DFT results

Calculations on Ru_Rh in RhSi(011) (structure type MnP, Si termination, depth 0.8 Å) (axes chosen so that b < a < c) with rev-vdW-DF2 (remark: this method missed its lab check on pure metals) yield a substitution energy of Ru for Rh relative to bulk Ru and bulk Rh of 0.80 eV and an E_seg (vs. equivalent site 3.3 Å deep, negative when this site is preferred) of 0.19 eV.
With r²SCAN-D4//PBE0-D3(BJ), we obtain for the gas-phase reaction Al(CH3CH(CH3)O)(CH3)2 → Al(CH3)3 + CH3CHO (remark: the same calculation in ωB97M-V missed its lab check on main-group barriers; the saddle lies below the separated products) a ΔH‡_298 (single step) of 140.6 kJ/mol.
Calculations on the Ti_Cu + C_i defect complex in Cu in Fm-3m (1.93 Å pair in a 108-site cell, 4 host atoms common to both first shells, C–Cu coordination number 5) with PBEsol on rescaled r²SCAN geometries (remark: not checked against measurements) yield a pair binding energy (positive when binding is favorable) of 0.773 eV.
Calculations on the B_i defect in monoclinic HfO2 (total magnetic moment 1 μB for q = -2 and 0 μB for q = -3, metastable configuration at q = -2) with r2SCAN meta-GGA (remark: one charge is never the lowest (negative U); the host also self-traps holes; such barriers missed their lab check, and real ones can be far lower) yield a nonradiative hole capture barrier in the Marcus approximation, charge state -3 before capture of 2.43 eV.
With binary-encounter-Bethe (BEB) theory on Hartree-Fock orbitals with an ωB97M-V threshold, we obtain for gaseous BH2(NCO) (name: (isocyanato)borane) (remark: not checked against measurements) a peak total electron-impact ionisation cross-section of 6.42 Å² and an electron energy at the ionization cross section maximum of 86 eV.
With r²SCAN on r²SCAN+rVV10 geometries, we obtain for a C atom (bonded to 3 H and O; one of 4 alike) of intact adsorbed Hf(OMe)4 on α-cristobalite SiO2(101) with 4.9 Q³ silanols/nm² (adsorbed at a surface density of 0.61 × 10¹⁴ per cm²) a ground-state Bader charge of C of 0.49 e, a Bader charge of C with the core hole (hole charge included) of -0.54 e, an adsorbate's uptake of Bader electrons in response to core ionisation (overstates the charge transfer) of 0.07 and a spread of initial-state C 1s binding-energy shifts over like sites (maximum minus minimum) of 0.17 eV.
Calculations on the gas-phase dissociation n-C3F7I → n-C3F7 + I (parent molecule: heptafluoro-1-iodopropane) with B2GP-PLYP-D3(BJ)//ωB97X-D3(BJ) (remark: not checked against measurements) yield a bond cleavage energy at 0 K of 2.10 eV.
With RPBE ΔSCF on r²SCAN+rVV10 geometries, we obtain for a surface Mo atom (bonded to O and 10 Mo, and to S of the adsorbate; 1.1 Å below the adsorbate-free surface's top heavy atom) beside intact adsorbed PhSH on p(2×1)-O/Mo(110) (0.5 ML, threefold hollow) (adsorbed at a surface density of 0.89 × 10¹⁴ per cm²) (remark: its lab check passed, but had no case like this) a Mo 3d5/2 core-level binding energy (CLBE, Fermi-level reference, aligned to one measured peak) of 228.04 eV and a Mo 3d5/2 core-level shift with respect to the substrate line of 0.14 eV.
Calculations on a suspended 0.93 nm diameter [10-10]-oriented nanowire of Co in P63/mmc (28 atoms/cell) with r²SCAN on rescaled PBEsol geometries (remark: this method missed its lab check on elements' work functions) yield a workfunction ϕ of 4.35 eV.
With transition-state theory with Eckart tunneling on r²SCAN-D4//ωB97X-D3(BJ), we obtain for the gas-phase silylation Mo((CH3)3CN)2(N(CH3)2)2 + Si2H6 → Mo((CH3)3CN)2(N(CH3)2)(SiH3) + SiH3N(CH3)2 (remark: not checked against measurements) a base-10 logarithm of the limiting high-pressure rate constant k∞ in cm³ molecule⁻¹ s⁻¹ at 100 °C of -28.0, a base-10 logarithm of the limiting high-pressure rate constant k∞ in cm³ molecule⁻¹ s⁻¹ at 200 °C of -25.7, a base-10 logarithm of the limiting high-pressure rate constant k∞ in cm³ molecule⁻¹ s⁻¹ at 300 °C of -24.2 and a base-10 logarithm of the limiting high-pressure rate constant k∞ in cm³ molecule⁻¹ s⁻¹ at 400 °C of -23.0.
With r²SCAN+rVV10, we obtain for C2H4 adsorbed on amorphous Al2O3 with 7.2 F per nm² (coverage 0.90 per nm², intact) (remark: one small patch, and a learned potential made the glass; the surface is metastable, as it has a lower form) a shortest adsorbate–surface C–Al distance of 2.55 Å, a maximum adsorption-induced C–C bond length change of 0.012 Å and a largest change in C–H bond distance upon adsorption of 0.002 Å.
Calculations on a (001) superlattice of anatase TiO2 and ZrO2 (1 and 1 cation planes in turn, stress-free, space group C2) with DD-PBE0 on r²SCAN+rVV10 geometries (remark: not checked against measurements) yield a computed bandgap energy of 4.30 eV.
With HSE06-D3//r²SCAN+rVV10, we obtain for SiH(NMe2)3 adsorbed on Si(111), with one CH3 on each top Si atom (0.87 intact molecules per nm²) (remark: not checked against measurements) an electronic adsorption energy ΔE_ads, exothermic negative of -0.53 eV.
Calculations on a free-standing (100) film of 4 cation layers cut from polar orthorhombic (Pca21) Hf0.5Zr0.5O2 (polar axis c, Hf and Zr in alternate planes, bare) with HSE06 on r²SCAN+rVV10 geometries (remark: not checked against measurements; it may have no barrier to the lower form; only metastable; the k-mesh can miss a band edge) yield an E_vac − E_CBM(bulk) at the positive polar face of 2.91 eV and an electron affinity from the bulk CBM at the negative polar surface of 2.95 eV.
With transition-state theory on PBE0-D3(BJ), we obtain for the gas-phase reaction Al(vinyl)3 → AlH(vinyl)2 + C2H2 (remark: not checked against measurements; the saddle lies below the separated products) a log10 of the HPL rate constant k∞ in s⁻¹ at 200 °C of -8.3, a log10 of the HPL rate constant k∞ in s⁻¹ at 300 °C of -4.3 and a log10 of the HPL rate constant k∞ in s⁻¹ at 400 °C of -1.5.
Calculations on a C atom (bonded to 5 Ti at 2.06 to 2.10 Å and 1 Al at 2.07 Å; bonded to the added Al; 1.9 Å into the electrode from the electrode's outer plane) at Al on Ti's site (in the electrode's outer plane) in a stack of amorphous HfO2 sandwiched between Ti3AlC(001) electrodes with LAK ΔSCF on r²SCAN geometries (remark: atoms' shifts narrowly missed their lab check; one small model of the interface; the stack's own moments are left out) yield a C 1s core-electron binding energy (CEBE) from the Fermi level, with one-line calibration to experiment of 282.18 eV and a C 1s core-level shift relative to the mean binding energy inside the defect-free electrode of 0.07 eV.
With transition-state theory on r²SCAN+rVV10, we obtain for one CO2 molecule in hydrogenated amorphous silicon carbonitride (SiCN:H) with 39% H (modelled as Si36N22C28H54) (at one cell's bottleneck, in a ring of 12 Si, 5 C and 7 N atoms, centred 1.79 Å from the nearest atom of the undisturbed glass, closest contact O to H 1.99 Å) (remark: not checked against measurements; the glass is a bond-switching model; may hold only below about 10^4 Pa; for the intact gas, which may also react with the glass; uncertain by an order of magnitude or more; a real film may be far more permeable) a log10 of that cell's dilute-gas permeability in mol/(m s Pa) at 25 °C of -36.0.
With r²SCAN+rVV10, we obtain for the reaction O-H* + Hf(NMe2)4 → O-Hf(NMe2)3* + HNMe2 (first ligand exchange) on hydroxylated MgO (111) surface carrying 13.1 bridging OH per square nanometre (0.91 nm² supercell) (remark: crowded by its periodic images) a zero-point energy correction to the activation energy from the adsorbed state of -0.09 eV and a ΔZPE of the transition state relative to the separated reactants of -0.10 eV.
Calculations on wurtzite-structure AlN containing 25 at.% calcium and 25 at.% silicon relative to total cations (zero external stress, single Al24Ca12Si12N48 SQS cell, concerted ferroelectric switching via layered hexagonal geometry) with DFT (PBEsol) (remark: the same calculation in r2SCAN+rVV10 missed its lab check; real films switch at far lower fields) yield an intrinsic coercive field from the maximum slope of the switching path, forward of 42.9 MV/cm and an intrinsic coercive field from the maximum slope of the switching path, backward of 31.5 MV/cm.
With scalar-relativistic r²SCAN, we obtain for the isolated neutral Mg–Ba diatomic system (lowest state found, referenced to the free atoms) (remark: not checked against measurements) a potential energy of interaction with the atoms 0.5 Å apart of 1241.2 eV, a potential energy of interaction with the atoms 0.6 Å apart of 738.4 eV, a potential energy of interaction with the atoms 0.7 Å apart of 452.1 eV, a potential energy of interaction with the atoms 0.8 Å apart of 281.2 eV, a potential energy of interaction with the atoms 0.9 Å apart of 182.5 eV and a potential energy of interaction with the atoms 1 Å apart of 124.7 eV.
With B2GP-PLYP-D3(BJ)//ωB97X-D3(BJ), we obtain for dissociative electron attachment to gas-phase TaClBr2 yielding TaBr2⁻ + Cl (remark: not checked against measurements; a ground state's spin is unsure) a thermochemical threshold at 0 K of 3.04 eV.
With r²SCAN-D4//ωB97X-D3(BJ), we obtain for CrO3 → CrO2 + O (gas phase) (remark: not checked against measurements; the double hybrid and the other functionals disagree) a bond cleavage energy at 0 K of 5.01 eV.
Calculations on the etch step (*Ge)2(*SiH)GeF + HF(g) → (*Ge)2GeF2 + *SiH2 (HF breaking the Ge-Si dimer bond) on Si0.5Ge0.5(100)-(2×1) with one H per dimer atom (1.22 nm² supercell) with r²SCAN+rVV10 (remark: one random arrangement of the alloy) yield a zero-point correction to the activation barrier from the adsorbed state of -0.10 eV, a zero-point correction to the apparent activation barrier, measured from the separated reactants of -0.02 eV, a zero-point vibrational energy correction to the adsorption energy before reaction of 0.08 eV and a zero-point vibrational energy correction to the reaction energy, separated reactants to product of 0.02 eV.
Calculations on the gas-phase dissociation ZnMe(O2CH) → ZnMe + O2CH with r²SCAN-D4//ωB97X-D3(BJ) (remark: not checked against measurements) yield a bond cleavage energy at 0 K of 4.32 eV.